| Crystal | Space group | Method | Remark | Mixing energy relative to Zn6S5Se and Mg6S5Se in the R3 structure [meV/atom] |
|---|---|---|---|---|
| rhombohedral ZnMg5S5Se | R3, rhombohedral | SOGGA11-X | doubtful: it includes the strain energy of another functional's geometry | 9.412 |